Computed values

Calculations on substitutional Pd on the Al site ($\mathrm{Pd_{Al}}$) in α-alumina (defect charge 0, electron spin 1/2, point symmetry ~C1) with r²SCAN on HSE06 geometries yield a total aluminum spin population of 0.00 electrons, a total oxygen spin population of 0.39 electrons and a total palladium spin population of 0.61 electrons.

Calculations on the Ge-O pair ($\mathrm{Ge_{Al}}$–$\mathrm{O_{N}}$) in w-aluminum nitride (defect charge -1, electron spin 1/2, point symmetry ~C1) with PBEsol on HSE06 geometries (remark: this charge is never the stable one) yield a total aluminum spin population of 0.32 electrons, a total germanium spin population of 0.31 electrons, a total nitrogen spin population of 0.34 electrons and a total oxygen spin population of 0.03 electrons.